Calculated properties

Q: What does LDA give for polar orthorhombic HfO2 (Pca2₁) with N on 3.12% of anion sites, charge-compensated by vacancies on 1.56% of O sites (Hf32O61N2 supercell in its lowest-energy orientation, clamped to the -2% biaxially strained (001) plane of the polar phase) (remark: not checked against measurements)?
A: The film energy relative to the polar orthorhombic phase (Pca2_1) film is -27.4 meV per formula unit.

Q: What does r2SCAN+rVV10 give for the etch step (*N)SiF3 + HF(g) → *NH + SiF4(g) (HF breaking the last Si-N back bond; once the site has reacted with 2 HF) on amorphous Si3N4 surface terminated with 4.3 NH2 and 4.3 NH per nm² (Si site with initial Si-F bond lengths of 1.58, 1.58 and 1.58 Å and Si-N of 1.67 Å, cleavage of the 1.67 Å bond, 1.16 nm² surface cell) (remark: its edge-sharing tetrahedra may be unusually reactive; one patch of a glass that a learned potential made; one site of one small amorphous model; the surface is metastable, as it has a lower form)?
A: The ΔZPE of reaction (isolated reactants to isolated products) is 0.08 eV.

Task: estimate the PBEsol on rescaled r2SCAN geometries result for an unsupported 1.13-nm-thick nanosheet with (112) faces, made of niobium monoarsenide in I4_1md (10-atomic-layer slab with inequivalent surfaces, ordered N overlayer adsorbed on the Nb-terminated top at a coverage of 3.2 atoms nm⁻², current in the [1-10] direction at 300 K) (remark: not checked against measurements; functionals differ widely on its moments).
Answer: ballistic-limit G/W (chemical potential shift Δμ = -0.2 eV) 2.43 G₀/nm, ballistic-limit G/W (chemical potential shift Δμ = -0.1 eV) 1.84 G₀/nm, ballistic-limit G/W (chemical potential shift Δμ = +0.1 eV) 2.27 G₀/nm and ballistic-limit G/W (chemical potential shift Δμ = +0.2 eV) 2.38 G₀/nm

Q: What does r2SCAN on r2SCAN+rVV10 geometries give for a Si atom (in BrSi; bonded to Br, and to 4 Co of the surface) of reacted SiBr4 (split into BrSi (on Co) and 3 × Br (on Co)) on pristine Co(0001) (at a coverage of 1.19/nm²) (remark: other products may be lower)?
A: The net Bader charge of the silicon atom in the ground state is 0.91 e, the Bader charge on core-ionised Si, counting the hole's positive charge is -0.02 e and the increase in the adsorbate's Bader electron population with the core hole (an overestimate of the charge transfer) is 1.60.

Task: estimate the HISS result for N on Ge's site next to Sn on Ge's site in diamond-cubic Ge in Fd-3m (net spin 0 μB at charge +1 and 1 μB at charge 0) (remark: such values missed their lab check).
Answer: emission linewidth at 0 K for electron capture by the +1 charge state 0.06 eV and luminescence band width at 0 K for capture of a hole by the defect with charge 0 0.06 eV

Q: What does HSE06 (relaxed in HSE06) give for interstitial hydrogen in amorphous indium hafnium zinc oxide (In:Hf:Zn = 3:1:2) (model 4 (145 atoms/cell), Fermi level at EC, reservoir ½H2) (remark: a learned potential made the glass; the activation energy is too high, to judge by measurements on In-Ga-Zn oxides)?
A: The sum of the lowest formation energy and the long-range migration barrier, charge +1 is 0.52 eV.

Q: What does HSE06 ΔSCF on r2SCAN+rVV10 geometries give for a C atom (in C8H21HfN2; bonded to 2 H, N and C; C-N 1.46 Å, C-C 1.53 Å; one of 3 alike) of the adsorbed product of the step O-Hf(NEt2)3* → O-HfH(NEt2)2* + EtN=CHMe (earlier: Hf(NEt2)4 binds at O-H and loses NEt2 as HNEt2) on (101) surface of α-cristobalite SiO2 with a single-silanol density of 4.9 nm⁻² (at a coverage of 0.61/nm²) (remark: not checked against measurements; the product may have lower forms)?
A: The core-level C 1s binding-energy shift (relative to C bonded to 2 H, N and C in gaseous Hf(NEt2)4, a mean over 8 such atoms) is -0.12 eV.

Q: What does HSE06 give for W on Zr's site in monoclinic ZrO2 in P21/c (charge -1, spin 3/2, about C1 symmetry, nucleus: O with 3 Zr at 2.09 to 2.16 Å, 2.76 Å from the atom with the most spin)?
A: The ¹⁷O principal hyperfine coupling constant (smallest in magnitude) is -11.8 MHz, the intermediate-magnitude principal value of the ¹⁷O hyperfine tensor is -12.1 MHz, the largest-magnitude principal value of the ¹⁷O hyperfine tensor is -16.7 MHz and the core spin-polarisation contribution to A_iso(¹⁷O) is 1.12 MHz.

Q: What does RPBE//rev-vdW-DF2 give for the detachment of the cod ligand from adsorbed Rh(cod), leaving adsorbed Rh and adsorbed cod, on Rh(100) (cod: 1,5-cyclooctadiene) (remark: this method puts whole depositions too far uphill)?
A: The ΔE_rxn (species adsorbed separately) is 1.06 eV.

Q: What does RPBE//rev-vdW-DF2 give for the reaction Mo(N(CH3)2)4* → Mo(N(CH3)2)3* + N(CH3)2* on Mo(110) precovered with 5.7 CH3 per nm² (surface cell area 1.75 nm²)?
A: The ΔETS relative to the clean surface (gas-phase reference for both) is 4.69 eV.

Q: What does RPBE on r2SCAN geometries give for an extra Ag atom in amorphous W64B20N16 (relaxed from the largest voids, mean over sites) (remark: the same calculation in r2SCAN missed its lab check; a learned potential made the glass; the glass settled further at some sites; other atoms move most in some hops; single hops understate the barrier to diffusion)?
A: The single-hop diffusion barrier, easiest hop is 2.27 eV and the solution energy at the transition state of the lowest-barrier hop (bulk Ag reference) is 4.26 eV.

Q: What does PBEsol ΔSCF on r2SCAN+rVV10 geometries give for a C atom (bonded to 3 H and C; one of 8 alike) of intact adsorbed Ti(OiPr)4 on hydroxylated α-Al2O3(0001), with 15.3 bridging OH per nm² (coverage 0.73 per nm²) (remark: not checked against measurements)?
A: The core-level C 1s binding-energy shift (relative to C bonded to 3 H and C in gaseous Ti(OiPr)4) is -0.76 eV.

Q: What does ωB97M-V/SMD//B3LYP-D4 give for the first intermediate in the aqueous cleavage of the Si-O bond of SiF3-OZr(OH)3 (a cluster model of a silicate of Zr) by water (helped by H3PO4) (3 further explicit waters, etchant at 1 mol/L, associative path; at this point: adduct)?
A: The WBI of the Si–O bond to the leaving group is 0.72, the charge of the central Si in Knizia's intrinsic atomic orbital scheme is 1.98 e and the IAO-derived partial atomic charge on the O being displaced is -0.90 e.

Task: estimate the r2SCAN on r2SCAN+rVV10 geometries result for a freestanding (011)-oriented monoclinic Hf0.5Zr0.5O2 (P21/c) thin film with a thickness of 8 cation layers (Hf and Zr planes interleaved one by one, top and bottom faces each gaining 3 O as peroxide per 38 Å² cell) (remark: not checked against measurements).
Answer: surface formation energy (mean of both faces, relative to the crystal and free O2 at 0 K) 2.38 J/m², energy measured from the monoclinic (P21/c) bulk and a reservoir of free O2 at 0 K 697.0 meV per cation, E_ads per O bound as peroxide (vs. bare film + O2, negative if favorable) 0.555 eV and vacuum-level difference ΔE_vac between the two sides (absolute value) 0.80 eV

Task: estimate the HSE06 result for a defect pair of an aluminum dopant on a tin site and a zinc dopant on a tin site in rutile tin(IV) oxide in P4_2/mnm (charge -2, spin 1/2, about Cs symmetry, nucleus: Al with 6 O at 1.88 to 2.01 Å, part of the defect, 2.01 Å from the atom with the most spin) (remark: the isotropic part lacks core polarization).
Answer: a_iso(²⁷Al) -17.0 MHz and b(²⁷Al) = (A∥ − A_iso)/2 1.06 MHz

Q: What does r2SCAN with semicore states give for an O atom (bonded to 3 In and 1 Ga at 1.83 to 2.45 Å) in amorphous In-Ga mixed oxide with a molar In-to-Ga ratio of 2:1 (pristine, quenched model 7) (remark: such values missed their lab check; a learned potential made the glass)?
A: The ¹⁷O QCC (C_Q) is 2.82 MHz.

Q: What does r2SCAN on HSE06 geometries give for a defect pair of a niobium dopant on a hafnium site and a zirconium dopant on a hafnium site in monoclinic hafnium(IV) oxide in P2_1/c (q = 0, S = 1/2, approximately C1 symmetry)?
A: The total hafnium spin population is 0.04 electrons, the total niobium spin population is 0.75 electrons, the total oxygen spin population is 0.20 electrons and the total zirconium spin population is 0.02 electrons.

Task: estimate the LAK on r2SCAN geometries result for an In atom (bonded to 5 O; 3.99 Å from the defect) at an O vacancy with one H 3.3 Å away (charge -1; as H on metal; the missing O was bonded to 3 In; the metals nearest to the vacant site are In at 1.4 Å, In at 1.9 Å, In at 2.3 Å, In at 3.1 Å and In at 3.8 Å) in amorphous In2O3 (remark: such values missed their lab check, which had only other elements; a learned potential made the glass; metals trap two of the electrons, and in HSE06 such forms are almost never as stable as charge +1).
Answer: quadrupole coupling constant C_Q of ¹¹⁵In 311 MHz

Task: estimate the PBE0-D3(BJ)//ωB97X-D3(BJ) result for the gas-phase oxidative addition Pt(acac)2 + CH3CH2I → Pt(C2H5)(acac)2I (acac: acetylacetonate) (remark: the same calculation in ωB97M-V missed its lab check on transition metals' reaction enthalpies).
Answer: ΔrH(298 K) -35.6 kJ/mol

Task: estimate the r2SCAN result for a defect pair of a germanium dopant on an yttrium site and an oxygen vacancy in cubic yttrium sesquioxide in Ia-3 (charge +3, on the Y site with 6 O at 2.25 to 2.33 Å, atom: O with 1 Ge at 1.81 Å and 3 Y at 2.37 to 2.72 Å, 1.8 Å from the defect).
Answer: net Bader charge on O in the ground state -1.40 e and change in O Bader charge relative to the perfect crystal 0.07 e

Task: estimate the r2SCAN result for an O atom (bonded to 3 Ga; 2.78 Å from the defect) at interstitial H (charge -1; as H on metal; nearest metals Ga at 1.7 Å, Zn at 1.9 Å, Ga at 2.5 Å, Ga at 2.6 Å and Ga at 3.2 Å) in amorphous In-Ga-Zn oxide (In:Ga:Zn = 1:4:1) (remark: not checked against measurements; a learned potential made the glass; usually not the lowest form at this charge; without the cell's charged background, about 0.2 eV higher per unit of positive charge; with the core hole its sign may differ).
Answer: O 1s binding energy shift without final-state effects, relative to the O average in the defect-free film -0.10 eV and initial-state O 1s core-level binding energy shift relative to the same atom in the defect-free structure 0.29 eV

Task: estimate the rev-vdW-DF2//r2SCAN+rVV10 result for the etch step SF4(g) → 2 F (each on 1 Al) + SF2 (on 1 N), with the surface's Al-N formed, and Al-N parted (SF4 breaking its S-F bond) on clean AlN(10-10) surface (0.93 nm² surface cell) (remark: not checked against measurements; crowded by its periodic images).
Answer: E_rxn (product minus isolated reactants) -5.58 eV

Task: estimate the RPBE result for diffusion of the pair of substitutional C and a vacancy on Si sites along the Σ5 (310)[001] symmetric tilt grain boundary in fluorite CoSi2 (remark: not checked against measurements; not relaxed in its magnetic state).
Answer: segregation energy referenced to the identical defect in bulk CoSi2 (negative values favor segregation) -2.44 eV

Task: estimate the r2SCAN+rVV10 result for tetragonal (P42/nmc) HfO2 with La on 6.25% of the cation sites and V on 6.25% of the cation sites (stress-free, one quasi-random Hf28La2V2O64 cell) (remark: the tetragonal cell is distorted, and is tetragonal only on average).
Answer: ECN of La 7.7, mean bond length around La 2.417 angstrom, ECN of Hf 6.5, mean bond length around Hf 2.132 angstrom, ECN of V 4.0 and mean bond length around V 1.742 angstrom